an adlayer of NO on Cu(111), 0.9 nm² cell; rev-vdW-DF2; average adsorption energy per adsorbate at a coverage of 14.4 nm⁻² (negative if bound): -1.12 eV; average adsorption energy per adsorbate at a coverage of 17.7 nm⁻² (negative if bound): -0.93 eV
the gas-phase ion-pair formation e⁻ + SiEt2Cl2 → SiEtCl2⁻ + C2H5⁺ + e⁻; r2SCAN-D4//ωB97X-D3(BJ) (remark: not checked against measurements); thermochemical threshold at 0 K: 9.76 eV
Ni₄YB [P6/mmm], no grain boundaries, completely diffuse surface scattering, orientation average; r2SCAN + a Boltzmann size-effect model (remark: not checked against measurements; its bulk resistivity comes from a calculation that missed its lab check); 295 K resistivity of a square nanowire, 5 nm × 5 nm cross-section: 63.8 micro-ohm cm; 295 K resistivity of a square nanowire, 10 nm × 10 nm cross-section: 42.8 micro-ohm cm; 295 K resistivity of a square nanowire, 20 nm × 20 nm cross-section: 32.2 micro-ohm cm; 295 K resistivity of a square nanowire, 50 nm × 50 nm cross-section: 26.0 micro-ohm cm
one adsorbed Ru atom on a (110)-oriented Mo substrate compressed by 3% along both in-plane directions; DFT (PBEsol) (remark: not checked against measurements); lowest hopping diffusion barrier: 0.781 eV
ferroelectric lithium niobate, molybdenum interstitial; HSE06 hybrid DFT (remark: a lower state may be missing; an unsure finite-size correction; a charge may not be stable; the guest may have taken a host atom's site; this method missed its lab check on levels); zero-phonon transition energy for hole capture by the q = +5 defect: 2.64 eV; relaxation energy for hole capture in charge state +5: 1.39 eV; mean energy of the phonons coupled to hole capture by a centre of charge +5: 74 meV; Huang–Rhys factor S (lower bound, hole capture, q = +5): 18.8; classical hole capture barrier from the configuration coordinate diagram (initial charge +5): 0.28 eV; peak photon energy emitted if hole capture by the +5 charge state is radiative: 1.24 eV
bare Ru(0001), reaction RuO4 → RuO3* + O* at a full inhibitor layer of acetylacetone (enol) (bound by Hacac → C5H7O2* + ½ H2; 2.5 per nm²), 1.57 nm² cell; r2SCAN+rVV10 (remark: the inhibitors move aside, over an unknown barrier); shorter reacting Ru-O distance at the transition state: 1.99 Å; longer active Ru-O distance in the transition state: 2.54 Å
non-crystalline InGaZnO₄ formed by cooling at 3 kelvin per picosecond, O atom (bonded to 1 In, 1 Ga and 1 Zn; 3.66 Å from the defect) at interstitial H (charge -1; as H on metal; nearest metals In at 1.8 Å, Ga at 2.7 Å, Zn at 2.9 Å, Ga at 2.9 Å and In at 2.9 Å); r2SCAN meta-GGA (remark: not checked against measurements; a learned potential made the glass; usually not the lowest form at this charge; includes a lasting rearrangement of the glass; without the cell's charged background, about 0.2 eV higher per unit of positive charge; with the core hole its sign may differ); O 1s binding energy shift in the initial-state approximation, relative to the O mean in the pristine film: -0.13 eV; initial-state O 1s core-level binding energy shift relative to the same atom in the defect-free structure: -0.19 eV
hydrogen at an interstitial site near the interface of nitrided SiO₂ with the polar basal faces of 4H-SiC, SiO₂/C-face 4H-SiC(0001̄) after nitridation, within the amorphous SiO₂ layer 1.2 Å from interface 2, q = +1: bound to 1 N, q = -1: bound to 1 C; HSE06 hybrid DFT (remark: one site in one model; its depth differs with its charge); total spin magnetization in charge state +1: 0.00 Bohr magnetons; nearest-neighbor distance of the H atom, to N, charge state +1: 1.025 Å; IAO-based partial atomic charge on H at total charge +1: 0.32 e
corundum (alumina), lanthanum incorporated on the aluminum sublattice, charge state 0, optimized geometry with off-center La, 1E20 defects/cc, directional average; r2SCAN + T-matrix and Boltzmann transport (remark: this method missed its lab check; may not be converged in the phonon mesh); lattice thermal conductivity suppression (1 − κL/κL,0) at 300 K: 34 %; increase in thermal resistivity at 300 K: 13 m K/kW
Ru_Co in CoSi(100) (Co/Si-terminated, site depth 3.0 Å); BEEF-vdW on rescaled rev-vdW-DF2 geometries (remark: the same calculation in rev-vdW-DF2 missed its lab check on pure metals); solute segregation energy (zero at the corresponding site 4.3 Å deep, negative where this site is more stable): -0.10 eV
amorphous oxide of In and Ga in the atomic ratio 1:5, In atom (bonded to 6 O; 2.47 Å from the defect) at interstitial H (charge -1; as H on metal; nearest metals Ga at 1.6 Å, In at 2.5 Å, Ga at 3.0 Å, Ga at 3.2 Å and Ga at 3.5 Å); r2SCAN meta-GGA (remark: not checked against measurements; a learned potential made the glass; usually not the lowest form at this charge; without the cell's charged background, about 0.2 eV higher per unit of positive charge; with the core hole its sign may differ); In 1s binding energy shift in the initial-state approximation, relative to the In mean in the pristine film: -0.18 eV; initial-state In 1s core-level binding energy shift relative to the same atom in the defect-free structure: 0.13 eV
gaseous MoOBr2, name: dibromooxomolybdenum; PBE0-D3(BJ)//ωB97X-D3(BJ) (remark: not checked against measurements); vertical ionisation energy (VIE): 9.20 eV; adiabatic IE: 8.96 eV; vertical electron affinity: 1.95 eV; adiabatic electron affinity EA_ad: 2.05 eV; vertical detachment energy (VDE) of the anion: 2.12 eV